Calculated properties

Calculations on SnLiRbBr$_5$Cl (space group P1) with r2SCAN50 (remark: doubtful: it includes the strain energy of another functional's geometry) yield a formation energy referenced to the P312 phases of RbLiSnCl$_6$ and RbLiSnBr$_6$ of 0.131 meV atom⁻¹.